loss of one F atom from adsorbed PF₂O to the Rh(100) surface, leaving PFO* and F* by harmonic transition-state theory on r2SCAN+rVV10//rev-vdW-DF2 (remark: the same calculation in rev-vdW-DF2 missed its lab check on barriers) => 200 °C forward rate constant, log10(k/s⁻¹) 2.6, 300 °C forward rate constant, log10(k/s⁻¹) 4.4, 400 °C forward rate constant, log10(k/s⁻¹) 5.7, lg(k_rev/s⁻¹) at 300 °C, site-normalised, unit coverages 4.1